Computed values

Q: What does r²SCAN's bands fitted to HSE06's (with spin-orbit coupling) give for antiperovskite Sr3SbN (Pm-3m) (temperature: 600, bands: hse06, carriers: holes, doping: 19)?
A: The band gap of the bands used, in HSE06 with spin-orbit coupling is 0.86 eV.

Task: estimate the r²SCAN's bands fitted to HSE06's (with spin-orbit coupling) result for KTl6In7S14 (R-3) (temperature: 600, bands: hse06, carriers: electrons, doping: 19).
Answer: band gap of the bands used, in HSE06 with spin-orbit coupling 1.43 eV

Q: What does r²SCAN's bands fitted to HSE06's (with spin-orbit coupling) give for gamma-In2Se3?
A: The band gap of the bands used, in HSE06 with spin-orbit coupling is 1.86 eV.

Q: What does r²SCAN's bands fitted to HSE06's (with spin-orbit coupling) give for CaPbSnSe3 (P3m1) (temperature: 600, bands: hse06, carriers: electrons, doping: 19)?
A: The band gap of the bands used, in HSE06 with spin-orbit coupling is 0.76 eV.

Task: estimate the r²SCAN's bands fitted to HSE06's (with spin-orbit coupling) result for ZnSb2 (P41212) (temperature: 600, bands: hse06, carriers: holes, doping: 19).
Answer: band gap of the bands used, in HSE06 with spin-orbit coupling 1.26 eV

Q: What does r²SCAN's bands fitted to HSE06's (with spin-orbit coupling) give for Hf4Zr6Rh9AuSn2Bi8 (P-4) (temperature: 900, bands: hse06, carriers: electrons, doping: 19)?
A: The band gap of the bands used, in HSE06 with spin-orbit coupling is 1.15 eV.

Task: estimate the r²SCAN's bands fitted to HSE06's (with spin-orbit coupling) result for alpha-SnSe (Pnma).
Answer: band gap of the bands used, in HSE06 with spin-orbit coupling 1.01 eV

Q: What does r²SCAN's bands fitted to HSE06's (with spin-orbit coupling) give for MoTe2 (R-3m) (temperature: 600, bands: hse06, carriers: holes, doping: 19)?
A: The band gap of the bands used, in HSE06 with spin-orbit coupling is 1.20 eV.

Q: What does r²SCAN's bands fitted to HSE06's (with spin-orbit coupling) give for MgPo (F-43m)?
A: The band gap of the bands used, in HSE06 with spin-orbit coupling is 1.08 eV.

Q: What does r²SCAN's bands fitted to HSE06's (with spin-orbit coupling) give for MgHgSi2As4 (I-4)?
A: The band gap of the bands used, in HSE06 with spin-orbit coupling is 1.46 eV.

Q: What does r²SCAN's bands fitted to HSE06's (with spin-orbit coupling) give for YPtSb (F-43m) (temperature: 900, bands: hse06, carriers: holes, doping: 19)?
A: The band gap of the bands used, in HSE06 with spin-orbit coupling is 0.58 eV.

Q: What does r²SCAN's bands fitted to HSE06's (with spin-orbit coupling) give for Pt2SnSiSe2 (R3) (temperature: 900, bands: hse06, carriers: holes, doping: 19)?
A: The band gap of the bands used, in HSE06 with spin-orbit coupling is 1.05 eV.

Task: estimate the r²SCAN's bands fitted to HSE06's (with spin-orbit coupling) result for CdSb2O4 (P42/mbc) (temperature: 900, bands: hse06, carriers: holes, doping: 19).
Answer: band gap of the bands used, in HSE06 with spin-orbit coupling 3.71 eV

Task: estimate the r²SCAN's bands fitted to HSE06's (with spin-orbit coupling) result for NaGaBiSb3 (Pnma) (temperature: 600, bands: hse06, carriers: electrons, doping: 19).
Answer: band gap of the bands used, in HSE06 with spin-orbit coupling 0.25 eV

Q: What does r²SCAN's bands fitted to HSE06's (with spin-orbit coupling) give for Zr10Co5Ir4CuSn2Bi8 (P-4) (temperature: 900, bands: hse06, carriers: electrons, doping: 19)?
A: The band gap of the bands used, in HSE06 with spin-orbit coupling is 0.89 eV.

Q: What does r²SCAN's bands fitted to HSE06's (with spin-orbit coupling) give for hexagonal InGaO3 (P63/mmc) (temperature: 300, bands: hse06, carriers: electrons, doping: 19)?
A: The band gap of the bands used, in HSE06 with spin-orbit coupling is 3.28 eV.

Q: What does r²SCAN's bands fitted to HSE06's (with spin-orbit coupling) give for Al5C3N (P63/mmc)?
A: The band gap of the bands used, in HSE06 with spin-orbit coupling is 2.31 eV.

Task: estimate the r²SCAN's bands fitted to HSE06's (with spin-orbit coupling) result for CaPo (P63/mmc) (temperature: 900, bands: hse06, carriers: electrons, doping: 19).
Answer: band gap of the bands used, in HSE06 with spin-orbit coupling 1.27 eV

Q: What does r²SCAN's bands fitted to HSE06's (with spin-orbit coupling) give for Bi2SnTe4 (R-3m) (temperature: 600, bands: hse06, carriers: holes, doping: 19)?
A: The band gap of the bands used, in HSE06 with spin-orbit coupling is 0.10 eV.

Task: estimate the r²SCAN's bands fitted to HSE06's (with spin-orbit coupling) result for MgSnSb2 (I-42d) (temperature: 600, bands: hse06, carriers: electrons, doping: 19).
Answer: band gap of the bands used, in HSE06 with spin-orbit coupling 1.07 eV

Q: What does r²SCAN's bands fitted to HSE06's (with spin-orbit coupling) give for cinnabar-type HgTe (temperature: 600, bands: hse06, carriers: holes, doping: 19)?
A: The band gap of the bands used, in HSE06 with spin-orbit coupling is 1.19 eV.

Q: What does r²SCAN's bands fitted to HSE06's (with spin-orbit coupling) give for sulvanite-type Cu3VTe4 (temperature: 600, bands: hse06, carriers: electrons, doping: 19)?
A: The band gap of the bands used, in HSE06 with spin-orbit coupling is 1.00 eV.

Q: What does r²SCAN's bands fitted to HSE06's (with spin-orbit coupling) give for CuAuWTe4 (P-42c) (temperature: 600, bands: hse06, carriers: holes, doping: 19)?
A: The band gap of the bands used, in HSE06 with spin-orbit coupling is 0.70 eV.

Task: estimate the r²SCAN's bands fitted to HSE06's (with spin-orbit coupling) result for CdAs4 (P41212) (temperature: 300, bands: hse06, carriers: holes, doping: 19).
Answer: band gap of the bands used, in HSE06 with spin-orbit coupling 0.93 eV